At the r2SCAN+rVV10 level, LiFe2Cl6 (space group Fdd2) shows a calculated band gap E<sub>g</sub> of 0.42 eV.